DFT results

At the MACE-MPA-0 (machine-learned potential) level, monoclinic InGa2Al2P3Sb2 in Cm shows a bulk modulus K of 65 GPa.
At the SevenNet-l3i5 (machine-learned potential) level, BaPdTe2 in I-4m2 shows a bulk modulus K of 50 GPa.